DFT results

* planar-constrained hexagonal h-GaN with 4.17% of the cations replaced by Mg and 4.17% by Sn, zero stress, one Ga44Mg2Sn2N48 special quasirandom structure (SQS): HSE06 on r2SCAN+rVV10 geometries (remark: not checked against measurements) valence band top measured from that of the wurtzite phase, using anion alignment 0.50 eV, CBM relative to wurtzite CBM (aligned at the anions) 0.03 eV